DFT results

Calculations on a-InGaZnO4 (cooled at 3 K/ps) with interstitial H (charge state -1, H forms a hydroxyl on an O with two Zn neighbours (1.93, 2.04 Å) and one In (2.23 Å), nearest other O 1.6 Å from H) with r2SCAN meta-GGA (remark: a learned potential made the glass; this method's wavenumbers just missed their lab check) yield an ω(O-H), harmonic stretch of 2993 cm⁻¹, a length of the O–H bond of 0.999 Å and a Bader charge on H of 0.63 e.